Simulation summary

With r²SCAN, we obtain for an In atom (neighbours O at 2.09, 2.20, 2.25, 2.28 and 2.28 Å; nearest metal Ga at 3.07 Å; 2.06 Å from the defect) with the most spin in its sphere at an O vacancy (charge +1; the missing O was bonded to 3 In and 1 Zn; nearest metals In at 2.1 Å, Zn at 2.2 Å, In at 2.6 Å, In at 3.1 Å and In at 3.3 Å) in amorphous InGaZnO4 (cooled at 3 K/ps) (remark: not checked against measurements; a learned potential made the glass; it may ionize in a larger cell; this method's Ga and In couplings were 30 to 70% too small in two measured radicals; the isotropic part lacks core polarization; this form is never the stable one in HSE06) a ¹¹⁵In isotropic hyperfine coupling constant of 2586 MHz, a smallest-magnitude eigenvalue of the In-115 hyperfine matrix of 2550 MHz, a principal value of A(¹¹⁵In) with the second-largest magnitude of 2551 MHz and a ¹¹⁵In hyperfine coupling tensor principal component (largest in magnitude) of 2658 MHz.